First-principles data

rhombohedral TlAgB2Cl8 (space group R-3) by r2SCAN+rVV10 → electrons per atom (filled shells, Cl 3p) 5.3, band centre from the valence band top (filled shells, Cl 3p) -2.56 eV
monoclinic Ag3Ni3PdO8 (space group C2/m) by r2SCAN+U → electrons per atom (filled shells, O 2p) 5.0, band centre from the Fermi level (filled shells, O 2p) -3.99 eV
KMgAlH6 (space group P312) by DFT-r2SCAN → electrons per atom (filled shells, K 3p) 6.0, band centre from the valence band top (filled shells, K 3p) -12.46 eV, electrons per atom (filled shells, Al 3p) 2.1, band centre from the valence band top (filled shells, Al 3p) -2.68 eV, electrons per atom (filled shells, H 1s) 1.4, band centre from the valence band top (filled shells, H 1s) -1.84 eV
orthorhombic In2VO5 (space group Cmcm) by r2SCAN+U → electrons per atom (filled shells, O 2p) 4.9, band centre from the valence band top (filled shells, O 2p) -3.36 eV
orthorhombic Ba3Fe3O8 (space group Amm2) by r2SCAN+U → electrons per atom (filled shells, Ba 5p) 5.9, band centre from the Fermi level (filled shells, Ba 5p) -11.65 eV, electrons per atom (filled shells, Fe 3d) 5.7, band centre from the Fermi level (filled shells, Fe 3d) -6.16 eV, electrons per atom (filled shells, O 2p) 5.2, band centre from the Fermi level (filled shells, O 2p) -2.99 eV
tetragonal La5Cu2Bi (space group I4/mcm) by DFT-r2SCAN → electrons per atom (filled shells, La 5d) 2.3, band centre from the Fermi level (filled shells, La 5d) -1.45 eV, electrons per atom (filled shells, La 4f) 0.1, band centre from the Fermi level (filled shells, La 4f) -1.28 eV, electrons per atom (filled shells, Cu 3d) 9.7, band centre from the Fermi level (filled shells, Cu 3d) -3.10 eV
tetragonal LiOsWO6 (space group P4_2nm) by DFT-r2SCAN → electrons per atom (filled shells, Os 5d) 5.2, band centre from the valence band top (filled shells, Os 5d) -4.56 eV, electrons per atom (filled shells, W 5d) 3.1, band centre from the valence band top (filled shells, W 5d) -5.52 eV, electrons per atom (filled shells, O 2p) 4.9, band centre from the valence band top (filled shells, O 2p) -4.10 eV
tetragonal Ba4AuZn (space group P4/mmm) by r2SCAN+rVV10 → electrons per atom (filled shells, Ba 5p) 6.0, band centre from the Fermi level (filled shells, Ba 5p) -14.35 eV, electrons per atom (filled shells, Au 5d) 9.8, band centre from the Fermi level (filled shells, Au 5d) -4.49 eV, electrons per atom (filled shells, Zn 3d) 10, band centre from the Fermi level (filled shells, Zn 3d) -7.19 eV